Cu1 Ga1 Ir1 Pd1 (F-43m), (110) surface, 6.3 Å thick layer by DFT-PBEsol -> density of states within about 0.2 eV of the Fermi energy 0.817 states/eV per atom
L12 UIr$_3$, (111) surface, 9.2 Å thick layer by MVS -> density of states within about 0.2 eV of the Fermi energy 1.226 states/eV per atom
Mg5 Rh6 Si1 (Cmmm), (010) surface, 19.3 Å thick layer by DFT-r2SCAN (remark: doubtful) -> density of states within about 0.2 eV of the Fermi energy 0.438 states/eV per atom
Ca1 Ga3 Rh1 (I4mm) by DFT (LDA) -> density of states within about 0.2 eV of the Fermi energy 0.512 states/eV per atom
Mo10 W1 (C2/m), (100) surface, 4.8 Å thick layer by DFT-HSE06 -> density of states within about 0.2 eV of the Fermi energy 0.669 states/eV per atom
As1 Cu1 Ge1 Se1 (R3m) by BEEF-vdW -> density of states within about 0.2 eV of the Fermi energy 0.155 states/eV per atom, mean Fermi velocity ⟨v$_F$⟩ 4.038 10⁵ m/s
Au2 Ca1 Mg1 (R-3m) by DFT-HSE06 -> density of states within about 0.2 eV of the Fermi energy 0.389 states/eV per atom, mean Fermi velocity ⟨v$_F$⟩ 9.030 10⁵ m/s
Ag1 W5 (Cmmm) by HISS -> density of states within about 0.2 eV of the Fermi energy 0.497 states/eV per atom
Bi3 Sb2 Te2 (C2/m), (100) surface, 14.4 Å thick layer by BEEF-vdW -> density of states within about 0.2 eV of the Fermi energy 0.337 states/eV per atom
Al3 N4 Ti1 (I4/mmm), (100) surface, 6.2 Å thick layer by TM -> density of states within about 0.2 eV of the Fermi energy 0.397 states/eV per atom
Ba1 Ga2 Pd2 Y1 (P-3m1), (11-20) surface, 9.0 Å thick layer by DFT-HSE06 -> density of states within about 0.2 eV of the Fermi energy 0.622 states/eV per atom
Al1 Co2 Si1 (Fm-3m) by DFT-HSE06 -> density of states within about 0.2 eV of the Fermi energy 0.198 states/eV per atom, DOS spin polarization near E$_F$ 26.66 %, largest on-site spin moment 0.930 Bohr magnetons
Te4 Ti5 (I4/m), (110) surface, 21.4 Å thick layer by r²SCAN+SOC -> density of states within about 0.2 eV of the Fermi energy 0.732 states/eV per atom
Ti5MoZn4 (P4/mmm), (110) surface, 8.9 Å film by DFT-HSE06 -> density of states within about 0.2 eV of the Fermi energy 0.693 states/eV per atom
Au4 Ba1 La1 (I-4m2), (100) surface, 6.3 Å thick layer by DFT-PBEsol (remark: doubtful) -> density of states within about 0.2 eV of the Fermi energy 0.548 states/eV per atom
P1 Pd1 S1 (P2$_1$3), (001) surface, 5.8 Å thick layer by DFT-PBEsol -> density of states within about 0.2 eV of the Fermi energy 0.395 states/eV per atom